Computed values

Calculations on a neutral Mo vacancy (site 3 of 3) in NbMo5 in C2/m (36-atom cell) with r2SCAN yield an average outward relaxation of the first-neighbor shell around the defect of -0.010 Å and a maximum change in position of a host atom of 0.090 Å.

Calculations on the neutral La vacancy in LaPd₅Al₂ in I4/mmm (32-atom cell) with r2SCAN yield an average outward relaxation of the first-neighbor shell around the defect of -0.069 Å and a maximum change in position of a host atom of 0.110 Å.